Within DFT-r2SCAN, substitutional Zn on the Al site at the P-core 30° Shockley partial in cubic aluminum phosphide in F-43m (Burgers vector 1/6⟨112⟩, line along ⟨110⟩, glide plane (111), core structure: glide set, with its core atoms paired along the line, one defect per 15.5 Å of line) is found to have a nearest-neighbor distance of Zn in bulk, q = -1 of 2.37 Å and a Löwdin partial charge of Zn in the bulk for the -1 charge state of 1.29 e.
Within harmonic transition-state theory on rev-vdW-DF2, the reaction ScI3* + Al* → ScI2* + AlI* on Al/Sc-terminated Al3Sc(111) precovered with 16.4 Al per nm² (cell cross-section 1.16 nm^2) (remark: this method missed its lab check on clean surfaces' barriers; the surface itself rearranges; the layer rearranges into a lower form than its reference; an adsorbed state may be short-lived; a lower minimum lies just before the saddle; may be too fast, as any rise to the separated fragments isn't counted) is found to have a log10 of the forward rate constant in site⁻¹ s⁻¹ at 200 °C and unit coverages of 8.2, a log10 of the forward rate constant in site⁻¹ s⁻¹ at 300 °C and unit coverages of 9.0 and a log10 of the forward rate constant in site⁻¹ s⁻¹ at 400 °C and unit coverages of 9.5.
Within RPBE//r2SCAN+rVV10, the reaction O-SiHCl2* + H2O → O-SiCl2(OH)* + H2 (co-reactant's ligand exchange; following O-H* + SiHCl3 → O-SiHCl2* + HCl; the grafted Si is bonded to one O of the surface) on (101)-oriented alpha-cristobalite SiO₂ with a silanol number of 4.9 OH/nm2 (all single silanols) (slab area 1.63 nm² per cell) (remark: not checked against measurements) is found to have an energy change on reactant adsorption (adsorbed minus separated) of -0.37 eV, an E(separated products) − E(separated reactants) of -0.88 eV, a reaction energy from separated reactants to separated products at the most favorable site found of -0.94 eV, an energy of the adsorbed products relative to the separated reactants, prior to desorption of -0.87 eV and a desorption energy of the gaseous byproduct of -0.01 eV.
the pre-reaction complex of the gas-phase protolysis NiCl₂ + PH₃ → Ni(PH₂)Cl + HCl (triplet spin state) was studied in ωB97X-D3(BJ), where its relative entropy at 298 K and 1 bar (vs. separated reactants) equals -115.2 J/(mol K), its Hirshfeld group charge Q of the atoms originating from the first reactant equals -0.31 e and its summed atomic spin populations Σρ_spin of the reactant 1 fragment equals 1.89.
Within PBEsol on r2SCAN+rVV10 geometries, a wurtzite-phase Zn₀.₆₇Mg₀.₃₃O (0001) layer between two grounded Rh-terminated RhAl (001) contacts (8 cation monolayers, alloy ordered with zigzag chains of the minor cation, misfit taken up by straining the CsCl-type RhAl, atomically abrupt interfaces, no domain walls) (remark: the same calculation in r2SCAN+rVV10 missed its lab check; the electrode is strained by up to 5.8%; a band edge may be pinned at the Fermi level; includes any change in the interface's bonding) is found to have an n-type SBH difference between polarization states (away from minus toward the electrode) of -0.28 eV.
An O vacancy (charge 0; 0.2 Å into the Si0.5Ge0.5 from the interface; nearest its centre are Si at 1.4 Å, Si at 1.4 Å and O at 2.5 Å) in a stack of SiO2 on Si0.5Ge0.5(001) strained to Si was studied in PBEsol on HSE06 geometries (remark: atoms' shifts narrowly missed their lab check; one small model of the interface; the alloy is an ordered stand-in), where its defect-induced Si 2p core-level binding energy shift (initial-state approximation, mean of 2 atoms at 1.4 Å from the defect centre) equals -0.10 eV, its defect-induced O 1s BE shift in the initial-state approximation (one atom, 2.5 Å from the defect center) equals 0.02 eV, its defect-induced O 1s BE shift in the initial-state approximation (one atom, 2.6 Å from the defect center) equals 0.00 eV, its defect-induced O 1s BE shift in the initial-state approximation (one atom, 3.1 Å from the defect center) equals 0.10 eV, its defect-induced Si 2p core-level binding energy shift (initial-state approximation, mean of 2 atoms at 3.2 Å from the defect centre) equals 0.07 eV and its defect-induced Ge 2p core-level binding energy shift (initial-state approximation, mean of 2 atoms at 3.2 Å from the defect centre) equals 0.05 eV.
Within HSE06-D3(BJ)//r2SCAN+rVV10 with a ωB97M-V cluster correction, the etch step (*Ge)2(*GeCl)GeCl + H2O(g) → (*Ge)2GeCl(OH) + *GeHCl (H2O breaking the Ge-Ge dimer bond) on (100) germanium with a 2×1 dimer reconstruction and every dimer atom singly Cl-terminated (supercell cross-section 1.28 nm²) (remark: not checked against measurements) is found to have an energy change on adsorption of the intact reactant (negative if bound) of -0.53 eV.
a shorted capacitor of wurtzite Al0.67Sc0.33N (0001) between Ir-ended IrAl(001) electrodes (8 cation planes thick, ordered alloy with zigzag chains of the rarer cation, CsCl-type IrAl strained to fit the film, abrupt single-domain model, polarized from bottom to top, with one N moved from the film's outermost layer into the electrode at the top interface, one per 83 Å², neutral cell, planes counted from the interface that the polarization points away from) was studied in r2SCAN+rVV10 (remark: not checked against measurements; the electrode is strained by up to 5.7%), where its DOS(E_F) of cation plane 1 equals 0.023 per eV per cation, its DOS(E_F) of cation plane 2 equals 0.0025 per eV per cation, its DOS(E_F) of cation plane 3 equals 0.00030 per eV per cation, its DOS(E_F) of cation plane 4 equals 7.1e-05 per eV per cation, its DOS(E_F) of cation plane 5 equals 0.00016 per eV per cation and its DOS(E_F) of cation plane 6 equals 0.0014 per eV per cation.
Within DFT-r2SCAN, an In atom (with a share of the trapped electrons; neighbours O at 2.11, 2.25, 2.31 and 2.43 Å; nearest metal In at 2.78 Å; 1.88 Å from the defect) at an O vacancy (charge 0; the missing O was bonded to 3 In; nearest metals In at 1.9 Å, In at 2.0 Å, In at 2.5 Å, Zn at 3.0 Å and Zn at 3.1 Å) in amorphous InZnO_x (In/Zn = 2/1) (remark: a learned potential made the glass) is found to have a gain ΔN_s in sphere-integrated s-state occupation, referenced to the same atom in the defect-free system of 0.13.
the reaction SiH3Cl* → SiH2Cl* + H* on Si-terminated Mo3Si(110) precovered with 3.7 N(CH3)2 per nm² (1.35 nm² cell) was studied in r2SCAN+rVV10//rev-vdW-DF2 (remark: the same calculation in rev-vdW-DF2 missed its lab check on clean surfaces' barriers; an adsorbed state may be short-lived; the layer rearranges into a higher form than its reference, and a lower one may exist; the search may have missed a lower arrangement of the layer), where its energy barrier for the surface reaction from the adsorbed initial state equals 0.29 eV.
Within transition-state theory on r2SCAN+rVV10, a lone Cu atom adsorbed on Au(111) with both in-plane lattice constants expanded by 3% (remark: not checked against measurements; only a scale, as the barrier is under 3 kT) is found to have a hopping rate per path in the easiest direction at 250 °C of 2.8e+11 s⁻¹ and a hopping rate per path in the easiest direction at 400 °C of 4.8e+11 s⁻¹.
One Kr atom in a-SnO₂ (guest in the most stable position of one cell, its centre 1.43 Å from the nearest atom of the empty glass, nearest guest–host pair Kr–O at 2.61 Å) was studied in r2SCAN+rVV10 (remark: not checked against measurements; a learned potential made the glass; bonds of the glass change), where its incorporation energy E_inc (free-gas reference, negative means bound) equals 2.42 eV and its zero-point energy (ZPE) contribution to the energy of solution equals 0.02 eV.